Ge3Si7 in Cm, Al substituting for Ge (site 1 of 3), 1 in 9
functional: PBE
substitutional energy: 0.65 eV

MgZn2O3 in #156, La atom occupying a Mg lattice site (site 1 of 2), 1 in 6
functional: MACE-MPA-0+D3(BJ) (machine-learned potential)
substitutional energy: 0.15 eV

BaMg14Ga in #38, Li atom occupying a Mg lattice site (site 1 of 7), 1 in 28
functional: PBEsol
remark: doubtful: it includes the strain energy of another functional's geometry
substitutional energy: -0.13 eV

ordered PtSSe0.5Te0.5 in #156, P atom occupying a S lattice site (site 2 of 2), 1 in 8
functional: PBE
remark: doubtful: it includes the strain energy of another functional's geometry
substitutional energy: 0.15 eV

MoAs in #194, W atom occupying a Mo lattice site (site 2 of 2), 1 in 16
functional: PBE
remark: doubtful: it includes the strain energy of another functional's geometry
substitutional energy: 0.75 eV

Ga5AlAs6 in #156, In atom occupying a Ga lattice site (site 3 of 5), 1 in 20
functional: PET-OMat-S (machine-learned potential)
substitutional energy: 0.38 eV

HInO2 in #31, P atom occupying an O lattice site (4-fold site), 1 in 16
functional: PW91
remark: doubtful: it includes the strain energy of another functional's geometry
substitutional energy: 5.58 eV

SnSi2C3 in #44, B atom occupying a C lattice site (4-fold site), 1 in 15
functional: LDA
remark: doubtful: it includes the strain energy of another functional's geometry
substitutional energy: 1.24 eV

Ga in #64, Ge on a lattice site, 1 in 32
functional: PBE+D3
remark: doubtful: it includes the strain energy of another functional's geometry
substitutional energy: 0.14 eV

ordered In0.75Ga0.25Se in #156, Te atom occupying a Se lattice site (site 4 of 4), 1 in 16
functional: PBE+D4
substitutional energy: 0.56 eV

WSSe in #187, Bi atom occupying a Se lattice site, 1 in 8
functional: PBE+D3(BJ)
substitutional energy: 2.43 eV

Pb2NbTiO6 in P4/mmm, Bi substituting for Ti, 1 in 4
functional: PBEsol
remark: doubtful: it includes the strain energy of another functional's geometry
substitutional energy: 7.90 eV

Ga3AsSb2 in #156, Te atom occupying a Sb lattice site (site 1 of 2), 1 in 8
functional: PET-OMAD-S (machine-learned potential)
substitutional energy: -0.23 eV

LuAu2In in Fm-3m, Al substituting for In, 1 in 8
functional: PBEsol
substitutional energy: -0.22 eV

Si3H, Sb atom occupying a Si lattice site (site 2 of 3) in a sheet, 1 in 24
functional: PBEsol
substitutional energy: 1.08 eV

ordered Ge0.5Si2.5N4 in #6, S atom occupying a N lattice site (site 5 of 8), 1 in 16
functional: MACE-MPA-0 (machine-learned potential)
substitutional energy: 2.90 eV

C15 NbCo2 in #227, Ti atom occupying a Nb lattice site, 1 in 8
functional: optB86b-vdW
remark: doubtful: it includes the strain energy of another functional's geometry
substitutional energy: -0.42 eV

CaF2-type NiSi2, In atom occupying a Si lattice site, 1 in 16
functional: rSCAN
remark: doubtful: it includes the strain energy of another functional's geometry
substitutional energy: 0.92 eV

cubic diamond (C), Si on a lattice site, 1 in 54
functional: r2SCAN
remark: doubtful: it includes the strain energy of another functional's geometry
substitutional energy: 4.44 eV

ScInN2 in P-3m1, Zn substituting for In (site 2 of 2), 1 in 9
functional: PET-OMat-S (machine-learned potential)
substitutional energy: 0.62 eV

ordered MoS0.5Se1.5 in #156, I atom occupying a S lattice site (site 2 of 2), 1 in 6
functional: PBE+D3(BJ)
substitutional energy: 1.65 eV

Zr2NbC2N in #164, Mo atom occupying a Nb lattice site, 1 in 4
functional: PBEsol
substitutional energy: 1.26 eV

Zr3Si3N8 in R3, O substituting for N (next to 3 Si), 1 in 16
functional: PBE
remark: doubtful: it includes the strain energy of another functional's geometry
substitutional energy: -0.57 eV

SnHgSeTe in #6, Ga atom occupying a Hg lattice site (next to 1 Se and 5 Te), under -1.6% of biaxial strain in the (100) plane ({100} on the underlying tetragonal axes), 1 in 8
functional: PET-OMat-S (machine-learned potential)
remark: doubtful: it includes the strain energy of another functional's geometry
substitutional energy: -0.41 eV